Q: What does DFT (r2SCAN) give for triclinic YMg2Co (100) (P-1, No. 2) (Mg termination above Y)?
A: The surface energy per unit area is 1.06 J/m2.